At the HSE06 hybrid DFT level, a defect pair of the N interstitial and Nb at the Hf position (N_i–Nb_Hf) in monoclinic hafnium oxide (lowest-energy structure taken separately for each charge) (remark: the pair may not be bound; the supercell may bias an open shell's anisotropy; not checked against measurements) shows a CTL (+3/+2) referenced to the valence band edge, cell volume changed hydrostatically by -1.5% of 1.574 eV, a CTL (+3/+2) referenced to the valence band edge, cell volume changed hydrostatically by +1.5% of 1.629 eV, a (+3/+2) charge transition level above the VBM at -2% biaxial strain in the (001) plane of 1.667 eV, a (+3/+2) charge transition level above the VBM at +2% biaxial strain in the (001) plane of 1.606 eV, an ε(+3/+2) − E_VBM under [100] uniaxial stress at -1% strain of 1.601 eV and an ε(+3/+2) − E_VBM under [100] uniaxial stress at +1% strain of 1.585 eV.